Simulation summary

| Crystal | Method | Remark | Result |
|---|---|---|---|
| amorphous Hf0.53La0.27Zr0.2Ox | r²SCAN with HSE06's shift | a learned potential made the glass | calculated band gap energy by the Tauc method 5.36 eV; refractive index at 633 nm 2.089 |
| amorphous Si-Mg-B-O-N (cation ratio Si:Mg:B = 89:6:5, N/(N+O) = 0.39) | r²SCAN with HSE06's shift | a learned potential made the glass | calculated band gap energy by the Tauc method 5.14 eV; refractive index at 633 nm 1.726 |
| amorphous Zr0.66Si0.15Al0.1Ti0.09Ox | r²SCAN with HSE06's shift | a learned potential made the glass | calculated band gap energy by the Tauc method 4.79 eV; refractive index at 633 nm 2.042 |
| amorphous Si0.67Ba0.33Ox | r²SCAN with HSE06's shift | a learned potential made the glass | calculated band gap energy by the Tauc method 6.13 eV; refractive index at 633 nm 1.633 |
| amorphous La0.51Nb0.49Ox | r²SCAN with HSE06's shift | a learned potential made the glass | calculated band gap energy by the Tauc method 4.62 eV; refractive index at 633 nm 2.106 |
| amorphous Hf0.58Al0.36Zr0.06Ox | r²SCAN with HSE06's shift | a learned potential made the glass | calculated band gap energy by the Tauc method 5.57 eV; refractive index at 633 nm 1.977 |
| amorphous Ge–Te–Se (24 at.% Ge, 21 at.% Te and 55 at.% Se) | r²SCAN with HSE06's shift | a learned potential made the glass; this method failed a lab check: Tauc gap, between like materials | calculated band gap energy by the Tauc method 1.27 eV |
| amorphous Ta50Zr50 oxide | r²SCAN with HSE06's shift | a learned potential made the glass | calculated band gap energy by the Tauc method 4.81 eV; refractive index at 633 nm 2.170 |
| amorphous Si-B-O-N (cation ratio Si:B = 93:7, N/(N+O) = 0.65) | r²SCAN with HSE06's shift | a learned potential made the glass | calculated band gap energy by the Tauc method 4.74 eV; refractive index at 633 nm 1.851 |
| amorphous Ti33Nb31Si30Ta6 oxide | r²SCAN with HSE06's shift | a learned potential made the glass | calculated band gap energy by the Tauc method 4.46 eV; refractive index at 633 nm 1.968 |
| amorphous SiAlOx (Si:Al = 86:14) | r²SCAN with HSE06's shift | a learned potential made the glass | calculated band gap energy by the Tauc method 7.25 eV; refractive index at 633 nm 1.481 |
| amorphous Ge–Te–Se (32 at.% Ge, 40 at.% Te and 28 at.% Se) | r²SCAN with HSE06's shift | a learned potential made the glass; this method failed a lab check: Tauc gap, between like materials | calculated band gap energy by the Tauc method 0.809 eV |
| amorphous Sn0.66Ga0.19Mg0.08W0.07Ox | r²SCAN with HSE06's shift | a learned potential made the glass | calculated band gap energy by the Tauc method 2.94 eV; refractive index at 633 nm 2.036 |
| amorphous Sb31As12Te57 | r²SCAN with HSE06's shift | a learned potential made the glass; this method failed a lab check: Tauc gap, between like materials | calculated band gap energy by the Tauc method 0.656 eV |
| amorphous AlTiOx (Al:Ti = 82:18) | r²SCAN with HSE06's shift | a learned potential made the glass | calculated band gap energy by the Tauc method 4.29 eV; refractive index at 633 nm 1.816 |
| amorphous Al0.53Si0.4B0.07Ox | r²SCAN with HSE06's shift | a learned potential made the glass | calculated band gap energy by the Tauc method 6.27 eV; refractive index at 633 nm 1.560 |
| amorphous Si57B30Ca13 oxide | r²SCAN with HSE06's shift | a learned potential made the glass | calculated band gap energy by the Tauc method 7.10 eV; refractive index at 633 nm 1.498 |
| amorphous TaTeOx (Ta:Te = 20:80) | r²SCAN with HSE06's shift | a learned potential made the glass | calculated band gap energy by the Tauc method 3.69 eV; refractive index at 633 nm 2.182 |
| amorphous As–Sb–Te–Se (22 at.% As, 22 at.% Sb, 32 at.% Te and 24 at.% Se) | r²SCAN with HSE06's shift | a learned potential made the glass; this method failed a lab check: Tauc gap, between like materials | calculated band gap energy by the Tauc method 0.882 eV |
| amorphous LaZrOx (La:Zr = 94:6) | r²SCAN with HSE06's shift | a learned potential made the glass | calculated band gap energy by the Tauc method 4.92 eV; refractive index at 633 nm 2.077 |
| amorphous Si0.67B0.33Ox | r²SCAN with HSE06's shift | a learned potential made the glass | calculated band gap energy by the Tauc method 8.30 eV; refractive index at 633 nm 1.458 |
| amorphous Al0.55Ca0.26Si0.19Ox | r²SCAN with HSE06's shift | a learned potential made the glass | calculated band gap energy by the Tauc method 5.80 eV; refractive index at 633 nm 1.651 |
| amorphous Si-B-O-N (cation ratio Si:B = 86:14, N/(N+O) = 0.05) | r²SCAN with HSE06's shift | a learned potential made the glass | calculated band gap energy by the Tauc method 7.03 eV; refractive index at 633 nm 1.496 |
| amorphous tin zirconium oxide (Zr/(Sn+Zr) = 0.24) | r²SCAN with HSE06's shift | a learned potential made the glass | calculated band gap energy by the Tauc method 2.93 eV; refractive index at 633 nm 2.091 |
| amorphous Ge–Se (32 at.% Ge and 68 at.% Se) | r²SCAN with HSE06's shift | a learned potential made the glass; this method failed a lab check: Tauc gap, between like materials | calculated band gap energy by the Tauc method 1.36 eV |
| amorphous Ge27As12Sb10Te51 | r²SCAN with HSE06's shift | a learned potential made the glass; this method failed a lab check: Tauc gap, between like materials | calculated band gap energy by the Tauc method 0.705 eV |
| amorphous Ge–As–Sb–Te (22 at.% Ge, 18 at.% As, 21 at.% Sb and 39 at.% Te) | r²SCAN with HSE06's shift | a learned potential made the glass; this method failed a lab check: Tauc gap, between like materials | calculated band gap energy by the Tauc method 0.529 eV |
| amorphous AlSiOx (Al:Si = 86:14) | r²SCAN with HSE06's shift | a learned potential made the glass | calculated band gap energy by the Tauc method 5.73 eV; refractive index at 633 nm 1.665 |
| amorphous Zr0.53La0.23Hf0.12Ti0.12Ox | r²SCAN with HSE06's shift | a learned potential made the glass | calculated band gap energy by the Tauc method 4.63 eV; refractive index at 633 nm 2.146 |
| amorphous Hf0.63Sr0.27Al0.1Ox | r²SCAN with HSE06's shift | a learned potential made the glass | calculated band gap energy by the Tauc method 5.52 eV; refractive index at 633 nm 1.933 |
| amorphous Si0.3Zn0.3Ga0.2Ge0.2Ox | r²SCAN with HSE06's shift | a learned potential made the glass | calculated band gap energy by the Tauc method 4.03 eV; refractive index at 633 nm 1.721 |
| amorphous Sn0.53In0.24Ge0.23Ox | r²SCAN with HSE06's shift | a learned potential made the glass | calculated band gap energy by the Tauc method 2.32 eV; refractive index at 633 nm 2.040 |